DFT results

r2SCAN+rVV10 predicts that PtZrIrS5 (P3m1) has a crystallographic density D_x of 6.55 g/cm³, an E_compound − E_competing phases of 130 meV per atom, a cohesive energy (E_coh) of 5.26 eV/atom and an electronic density of states at the Fermi level N(E_F) of 0.27 per eV per atom.
r2SCAN gives Cs2NaOsO6 (P1) a crystallographic density D_x of 5.44 g/cm³, an E_compound − E_competing phases of 52 meV per atom and a cohesive energy (E_coh) of 4.16 eV/atom.
r2SCAN+rVV10 predicts that YZn3GaBi4 (I4mm) has a crystallographic density D_x of 8.76 g/cm³, an E_compound − E_competing phases of 152 meV per atom, a cohesive energy (E_coh) of 2.65 eV/atom and an electronic density of states at the Fermi level N(E_F) of 0.39 per eV per atom.
r2SCAN+rVV10 gives MgSb5 (C2/m) a crystallographic density D_x of 5.53 g/cm³, an E_compound − E_competing phases of 82 meV per atom, a cohesive energy (E_coh) of 2.69 eV/atom and an electronic density of states at the Fermi level N(E_F) of 0.07 per eV per atom.
r2SCAN predicts that Y5Pt2Bi (Amm2) has a crystallographic density D_x of 7.73 g/cm³, an E_compound − E_competing phases of 212 meV per atom, a cohesive energy (E_coh) of 5.10 eV/atom and an electronic density of states at the Fermi level N(E_F) of 0.48 per eV per atom.
PBEsol predicts that LiNiMo2N4 (Pbcm) has a crystallographic density D_x of 7.19 g/cm³, an E_compound − E_competing phases of 63 meV per atom and an electronic density of states at the Fermi level N(E_F) of 0.39 per eV per atom.
r2SCAN predicts that PtInSi2 (P1) has a crystallographic density D_x of 7.70 g/cm³, an E_compound − E_competing phases of 81 meV per atom, a cohesive energy (E_coh) of 4.67 eV/atom and an electronic density of states at the Fermi level N(E_F) of 0.23 per eV per atom.
r2SCAN+rVV10 predicts that PdHg2Sn (Cmce) has a crystallographic density D_x of 11.77 g/cm³, an E_compound − E_competing phases of 160 meV per atom, a cohesive energy (E_coh) of 2.46 eV/atom and an electronic density of states at the Fermi level N(E_F) of 0.43 per eV per atom.
r2SCAN gives Sr2YF7 (P1) a crystallographic density D_x of 4.71 g/cm³, an E_compound − E_competing phases of 1 meV per atom and a cohesive energy (E_coh) of 5.74 eV/atom.
r2SCAN predicts that BaCaPtAs2 (Pnma) has a crystallographic density D_x of 6.81 g/cm³, an E_compound − E_competing phases of 2 meV per atom and a cohesive energy (E_coh) of 4.32 eV/atom.
r2SCAN+rVV10 predicts that O′-phosphorus pentoxide has a crystallographic density D_x of 2.77 g/cm³, an E_compound − E_competing phases of 32 meV per atom and a cohesive energy (E_coh) of 5.18 eV/atom. In the lab, it shows a density of 2720 kg/m³ (layer form). In the lab, P4O10 (amorphous) shows a cohesive energy of 1626.8 kcal/mol (298 K, thermochemical).
r2SCAN+rVV10 gives GaSnTaO6 (P-1) a crystallographic density D_x of 7.80 g/cm³, an E_compound − E_competing phases of 12 meV per atom and a cohesive energy (E_coh) of 6.02 eV/atom.